Q: What does DFT-PBEsol give for the (001) surface of AgBO2 (space group C2/c) (11.4 Å film)?
A: The electron affinity is 4.47 eV.

Task: estimate the hybrid DFT (HSE06) result for the (100) surface of Sc3Se2S (space group Immm) (7.5 Å film) (remark: doubtful: it includes the strain energy of another functional's geometry).
Answer: γ_surf 0.92 J/m²

Q: What does DFT-PBEsol give for the neutral oxygen interstitial in CaMg₃Bi₃ (space group R3̄, no. 148) (28-atom supercell, elemental reference states)?
A: The E_form is -3.84 eV.

Task: estimate the DFT (r2SCAN) result for RhBiS2 (space group R-3m).
Answer: E_form -0.48 eV atom⁻¹

Q: What does hybrid DFT (HSE06) give for a neutral vacancy on the zirconium sublattice in Zr₄TaN₄ (space group I4/m, no. 87) (36-atom supercell, elemental reference states) (remark: doubtful: it includes the strain energy of another functional's geometry)?
A: The E_form is 4.05 eV.

Task: estimate the DFT (r2SCAN) result for the neutral hydrogen interstitial in MgZr₂In (space group I4/mmm, no. 139) (cell size N_atoms = 32).
Answer: maximum host-atom displacement 0.114 Å

Task: estimate the DFT (r2SCAN) result for SrAgCu₂ (space group R3m, no. 160).
Answer: lattice parameter a 4.318 Å, length of lattice vector c 16.07 Å, theoretical density 6.192 g/cm3, ⟨dNN⟩ 2.687 Å and smallest interatomic separation 2.501 Å

Task: estimate the DFT (LDA) result for RbLiGeF₆ (space group P312, no. 149).
Answer: E_form -2.96 eV atom⁻¹

Q: What does DFT-PBEsol give for Ca₃RhIn₃Ge₂ (space group P6̄2m, no. 189)?
A: The lowest ω_opt(Γ) (< 0 if imaginary) is 90.85 1/cm.

Q: What does hybrid DFT (HSE06) give for a (110)-oriented surface of TiWCr₂N₂ (space group P4mm, no. 99) (6.2 Å thick) (remark: doubtful: it includes the strain energy of another functional's geometry)?
A: The γ_surf is 2.30 J/m².

Task: estimate the DFT-PBEsol result for oxygen-site phosphorus (4-fold site) in SrSnO₃ (space group Imma, no. 74) (16.7% P doping).
Answer: total spin moment per cell 0.999 μ_B and largest local magnetic moment (spin contribution) 0.492 μ_B

Task: estimate the hybrid DFT (HSE06) result for palladium-site ruthenium (next to 6 Ge, 2 Ni and 2 Pt) in PtPd₂Ni₅Ge₈ (space group Pm, no. 6) (1 out of 4).
Answer: density of states within about 0.4 eV of the Fermi energy 0.221 states/eV per atom